Calculated properties

Formula  Space group  Case  Method  Remark  Result
GeSi2C2Sn  P63mc  Sb substituting for Sn, 1 in 8  r2SCAN+SOC  -  substitutional energy 1.8 eV
tetragonal Mg₁₄InSn  P4/mmm  neutral Mg monovacancy (V_Mg) (site 1 of 5), 32-atom cell, from the pure elements  TM  doubtful: it includes the strain energy of another functional's geometry  ΔE_f 0.9 eV
orthorhombic Sc₆FeZn₅  Immm  (001)-oriented surface, 13.7 Å film  DFT-PBEsol  -  surface energy per unit area 1.4 J m⁻²
rhombohedral ordered Hg₀.₅Zn₀.₅S  R3m  -  DFT-HSE06  -  a 3.999 Å; lattice constant c 19.80 Å; mass density 5.999 g/cm3; average nearest-neighbour interatomic distance 2.402 Å; shortest interatomic distance d_min 2.333 Å